First-principles data

formula  space group  method  result
tetragonal Fe₄LaGe₆  I4̄2m  r2SCAN  La 5d PDOS per atom integrated over occupied states 2.4; DOS-weighted average of E − EF over occupied La 5d states -3.50 eV; La 4f PDOS per atom integrated over occupied states 0.2; DOS-weighted average of E − EF over occupied La 4f states -1.82 eV; Fe 3d PDOS per atom integrated over occupied states 7.0; DOS-weighted average of E − EF over occupied Fe 3d states -2.22 eV
cubic PtNiBa₂O₆  Fm3̄m  r2SCAN+U  O 2p PDOS per atom integrated over occupied states 5.1; DOS-weighted average of E − EF over occupied O 2p states -2.64 eV
Mn4GaSiC2  P-6m2  r2SCAN  Si 3p PDOS per atom integrated over occupied states 2.9; DOS-weighted average of E − EF over occupied Si 3p states -4.77 eV; C 2p PDOS per atom integrated over occupied states 3.4; DOS-weighted average of E − EF over occupied C 2p states -5.49 eV
orthorhombic CaIn₂O₄ (calcium indate)  Cmcm  r2SCAN  In 5s PDOS per atom integrated over occupied states 0.6; occupied In 5s band centre relative to the VBM -4.52 eV; In 5p PDOS per atom integrated over occupied states 0.7; occupied In 5p band centre relative to the VBM -2.78 eV; O 2p PDOS per atom integrated over occupied states 5.1; occupied O 2p band centre relative to the VBM -1.67 eV
orthorhombic Al₃GaMn  Imma  r2SCAN  Al 3p PDOS per atom integrated over occupied states 2.1; DOS-weighted average of E − EF over occupied Al 3p states -4.17 eV
monoclinic Sn₄Ga₂In₅  C2/m  r2SCAN  In 5s PDOS per atom integrated over occupied states 1.3; DOS-weighted average of E − EF over occupied In 5s states -4.74 eV; In 5p PDOS per atom integrated over occupied states 1.7; DOS-weighted average of E − EF over occupied In 5p states -3.56 eV; Ga 4s PDOS per atom integrated over occupied states 1.3; DOS-weighted average of E − EF over occupied Ga 4s states -5.52 eV
tetragonal BiCu₂Pd₅Sr₂  P4/mbm  r2SCAN  Pd 4d PDOS per atom integrated over occupied states 9.5; DOS-weighted average of E − EF over occupied Pd 4d states -2.66 eV; Cu 3d PDOS per atom integrated over occupied states 9.8; DOS-weighted average of E − EF over occupied Cu 3d states -2.63 eV; Bi 6s PDOS per atom integrated over occupied states 1.8; DOS-weighted average of E − EF over occupied Bi 6s states -11.10 eV
Zr5C4N  R-3m  r2SCAN  Zr 4d PDOS per atom integrated over occupied states 2.7; DOS-weighted average of E − EF over occupied Zr 4d states -3.69 eV; C 2p PDOS per atom integrated over occupied states 3.3; DOS-weighted average of E − EF over occupied C 2p states -3.01 eV; N 2p PDOS per atom integrated over occupied states 4.2; DOS-weighted average of E − EF over occupied N 2p states -4.59 eV
TlLa3S6  Cmc21  r2SCAN+rVV10  Tl 6s PDOS per atom integrated over occupied states 1.2; occupied Tl 6s band centre relative to the VBM -6.32 eV; Tl 6p PDOS per atom integrated over occupied states 1.5; La 5d PDOS per atom integrated over occupied states 1.7; La 4f PDOS per atom integrated over occupied states 0.2; occupied La 4f band centre relative to the VBM -1.01 eV
tetragonal AuPtPdZr  I4̄m2  r2SCAN  Zr 4d PDOS per atom integrated over occupied states 2.9; DOS-weighted average of E − EF over occupied Zr 4d states -3.26 eV; Pd 4d PDOS per atom integrated over occupied states 9.3; DOS-weighted average of E − EF over occupied Pd 4d states -3.33 eV; Pt 5d PDOS per atom integrated over occupied states 9.0; DOS-weighted average of E − EF over occupied Pt 5d states -3.45 eV
InAlSe2  I4/mcm  r2SCAN+rVV10  In 5s PDOS per atom integrated over occupied states 1.3; DOS-weighted average of E − EF over occupied In 5s states -4.40 eV; In 5p PDOS per atom integrated over occupied states 1.5; Al 3p PDOS per atom integrated over occupied states 1.7; Se 4p PDOS per atom integrated over occupied states 4.6; DOS-weighted average of E − EF over occupied Se 4p states -3.29 eV
triclinic C₂₁H₁₈O  P1̄  r2SCAN+rVV10  C 2p PDOS per atom integrated over occupied states 2.9; occupied C 2p band centre relative to the VBM -4.30 eV; H 1s PDOS per atom integrated over occupied states 0.7; occupied H 1s band centre relative to the VBM -5.26 eV; O 2p PDOS per atom integrated over occupied states 4.6; occupied O 2p band centre relative to the VBM -3.29 eV
hexagonal SnIrZr  P6̄2c  r2SCAN  Sn 5p PDOS per atom integrated over occupied states 2.9; DOS-weighted average of E − EF over occupied Sn 5p states -3.70 eV
monoclinic Cs₂H₂As₂O₇  C2/c  r2SCAN  Cs 5p PDOS per atom integrated over occupied states 6.0; occupied Cs 5p band centre relative to the VBM -5.65 eV; H 1s PDOS per atom integrated over occupied states 0.4; occupied H 1s band centre relative to the VBM -6.32 eV; As 4s PDOS per atom integrated over occupied states 0.5; occupied As 4s band centre relative to the VBM -8.17 eV
cubic CdCoGd₄  F4̄3m  r2SCAN  Gd 5d PDOS per atom integrated over occupied states 2.3; DOS-weighted average of E − EF over occupied Gd 5d states -1.45 eV; Gd 4f PDOS per atom integrated over occupied states 7.0; DOS-weighted average of E − EF over occupied Gd 4f states -5.41 eV; Co 3d PDOS per atom integrated over occupied states 7.9; DOS-weighted average of E − EF over occupied Co 3d states -1.84 eV
monoclinic CrBiI₆  C2  r2SCAN+U+rVV10  Bi 6s PDOS per atom integrated over occupied states 2.0; occupied Bi 6s band centre relative to the VBM -10.19 eV; Bi 6p PDOS per atom integrated over occupied states 2.3; Cr 3d PDOS per atom integrated over occupied states 4.7; occupied Cr 3d band centre relative to the VBM -2.39 eV; I 5p PDOS per atom integrated over occupied states 5.2
orthorhombic CuNa₂CsO₂  Pnnm  r2SCAN  Cs 5p PDOS per atom integrated over occupied states 5.9; occupied Cs 5p band centre relative to the VBM -8.90 eV; Cu 3d PDOS per atom integrated over occupied states 9.5; occupied Cu 3d band centre relative to the VBM -1.73 eV; O 2p PDOS per atom integrated over occupied states 5.3; occupied O 2p band centre relative to the VBM -2.21 eV
tetragonal BiPt₄Sr₂As₃  P4̄m2  r2SCAN  Pt 5d PDOS per atom integrated over occupied states 9.0; DOS-weighted average of E − EF over occupied Pt 5d states -3.38 eV; Bi 6s PDOS per atom integrated over occupied states 1.8; DOS-weighted average of E − EF over occupied Bi 6s states -11.32 eV; Bi 6p PDOS per atom integrated over occupied states 3.3; DOS-weighted average of E − EF over occupied Bi 6p states -3.87 eV
orthorhombic Pt₂LaGe  Pnma  r2SCAN  Ge 4s PDOS per atom integrated over occupied states 1.4; DOS-weighted average of E − EF over occupied Ge 4s states -9.52 eV; Ge 4p PDOS per atom integrated over occupied states 2.8; DOS-weighted average of E − EF over occupied Ge 4p states -3.96 eV
orthorhombic KHg(CN)₂Cl·H₂O  Pnma  r2SCAN+rVV10  Cl 3p PDOS per atom integrated over occupied states 5.7; occupied Cl 3p band centre relative to the VBM -1.34 eV
monoclinic K₂FeH₃P₂O₈F₂  P2₁  r2SCAN+U  K 3p PDOS per atom integrated over occupied states 6.0; occupied K 3p band centre relative to the VBM -10.78 eV; Fe 3d PDOS per atom integrated over occupied states 5.5; occupied Fe 3d band centre relative to the VBM -5.65 eV; H 1s PDOS per atom integrated over occupied states 0.4; occupied H 1s band centre relative to the VBM -7.64 eV
BaCaCuGa  R3m  r2SCAN+rVV10  Ba 5p PDOS per atom integrated over occupied states 6.0; DOS-weighted average of E − EF over occupied Ba 5p states -14.23 eV; Cu 3d PDOS per atom integrated over occupied states 9.8; DOS-weighted average of E − EF over occupied Cu 3d states -3.13 eV; Ga 4s PDOS per atom integrated over occupied states 1.6; DOS-weighted average of E − EF over occupied Ga 4s states -6.12 eV
tetragonal PtCoTeO₆  P4₂nm  r2SCAN+U  Te 5p PDOS per atom integrated over occupied states 1.3; occupied Te 5p band centre relative to the VBM -6.70 eV; O 2p PDOS per atom integrated over occupied states 5.0; occupied O 2p band centre relative to the VBM -4.01 eV
tetragonal SnPd₂BaAs  I4/mmm  r2SCAN  Ba 5p PDOS per atom integrated over occupied states 6.0; DOS-weighted average of E − EF over occupied Ba 5p states -13.30 eV; Pd 4d PDOS per atom integrated over occupied states 9.4; DOS-weighted average of E − EF over occupied Pd 4d states -2.97 eV; Sn 5s PDOS per atom integrated over occupied states 1.5; DOS-weighted average of E − EF over occupied Sn 5s states -7.39 eV
cubic V₄ZnS₈  F4̄3m  r2SCAN  Zn 3d PDOS per atom integrated over occupied states 10; occupied Zn 3d band centre relative to the VBM -6.47 eV; V 3d PDOS per atom integrated over occupied states 3.7; occupied V 3d band centre relative to the VBM -2.19 eV; S 3p PDOS per atom integrated over occupied states 4.6; occupied S 3p band centre relative to the VBM -3.03 eV
tetragonal Pt₆MnCr  P4/mmm  r2SCAN  Cr 3d PDOS per atom integrated over occupied states 4.9; DOS-weighted average of E − EF over occupied Cr 3d states -2.09 eV; Mn 3d PDOS per atom integrated over occupied states 5.5; DOS-weighted average of E − EF over occupied Mn 3d states -2.97 eV; Pt 5d PDOS per atom integrated over occupied states 9.0; DOS-weighted average of E − EF over occupied Pt 5d states -3.58 eV
monoclinic CdCu₃Cl₈  C2/m  r2SCAN+U+rVV10  Cu 3d PDOS per atom integrated over occupied states 9.3; occupied Cu 3d band centre relative to the VBM -3.59 eV; Cd 4d PDOS per atom integrated over occupied states 10; occupied Cd 4d band centre relative to the VBM -6.98 eV; Cl 3p PDOS per atom integrated over occupied states 5.5; occupied Cl 3p band centre relative to the VBM -2.28 eV
monoclinic MnSiF₆ (manganese hexafluorosilicate)  P2₁/c  r2SCAN+U  Mn 3d PDOS per atom integrated over occupied states 5.1; occupied Mn 3d band centre relative to the VBM -1.23 eV; Si 3p PDOS per atom integrated over occupied states 0.6; occupied Si 3p band centre relative to the VBM -6.55 eV; F 2p PDOS per atom integrated over occupied states 5.7; occupied F 2p band centre relative to the VBM -4.27 eV
triclinic C₁₄H₁₂Cl₂OS  P1  r2SCAN+rVV10  S 3p PDOS per atom integrated over occupied states 2.7; occupied S 3p band centre relative to the VBM -4.70 eV; Cl 3p PDOS per atom integrated over occupied states 5.1; occupied Cl 3p band centre relative to the VBM -2.97 eV
monoclinic Np₂RhLi₃Se₆  C2/m  r2SCAN  Rh 4d PDOS per atom integrated over occupied states 8.0; occupied Rh 4d band centre relative to the VBM -2.75 eV; Np 6d PDOS per atom integrated over occupied states 2.0; Np 5f PDOS per atom integrated over occupied states 4.2; occupied Np 5f band centre relative to the VBM -0.70 eV; Se 4p PDOS per atom integrated over occupied states 4.7
monoclinic Al₄Ga₃Ag₂  C2/m  r2SCAN  Ag 4d PDOS per atom integrated over occupied states 9.7; DOS-weighted average of E − EF over occupied Ag 4d states -5.78 eV; Ga 4s PDOS per atom integrated over occupied states 1.2; DOS-weighted average of E − EF over occupied Ga 4s states -5.77 eV; Ga 4p PDOS per atom integrated over occupied states 2.1; DOS-weighted average of E − EF over occupied Ga 4p states -4.36 eV
C9H16N2O3  P-1  r2SCAN+rVV10  N 2p PDOS per atom integrated over occupied states 3.2; occupied N 2p band centre relative to the VBM -4.66 eV